Computed values

r²SCAN run on MgAl2(PO4)2(OH)2·8H2O (P-1) finished: wavenumber ν̃ of the most intense IR line = 3047 cm⁻¹, intensity of the strongest infrared line = 5705 km/mol, infrared intensity sum = 37993 km/mol, maximum polar-mode LO frequency ωLO = 3750 cm⁻¹
r²SCAN run on cubic Cu3 La3 Sb4 (I4̄3d, No. 220) finished: wavenumber ν̃ of the most intense IR line = 133 cm⁻¹, intensity of the strongest infrared line = 928 km/mol, infrared intensity sum = 1322 km/mol, maximum polar-mode LO frequency ωLO = 170 cm⁻¹
r²SCAN run on LiLaO2 (P21/c) finished: wavenumber ν̃ of the most intense IR line = 233 cm⁻¹, intensity of the strongest infrared line = 699 km/mol, infrared intensity sum = 3196 km/mol, maximum polar-mode LO frequency ωLO = 652 cm⁻¹
r2SCAN and HSE06 run on La3Ga5NbO14 (C2) finished: wavenumber ν̃ of the most intense IR line = 500 cm⁻¹, intensity of the strongest infrared line = 1486 km/mol, infrared intensity sum = 17398 km/mol, maximum polar-mode LO frequency ωLO = 746 cm⁻¹